We ran r2SCAN+rVV10 on the band of the antisymmetric Al-C stretch of CH3 bonded to Al (one mode per cell) at the reacting site after the step Si-H* + AlMe3 → Si-AlMe2* + CH4 on Si(100)-(2×1), with one H on each dimer atom (1.2 nm² cell) (remark: not checked against measurements; the product may have lower forms) and found that its integrated IR absorption intensity per cell, polarised along the surface normal is 0.2 km/mol.

When the band of the symmetric C-H stretch of CH3 bonded to Si (the higher in wavenumber of 2 such; 2 modes per cell) at the reacting site after the step SiMe3Cl → SiMe3* + Cl* on bare m-HfO2(-111) (supercell cross-section 1.3 nm²) is calculated with rev-vdW-DF2 (remark: not checked against measurements; the product may have lower forms), the integrated IR absorption intensity per cell, polarised along the surface normal is 2.0 km/mol.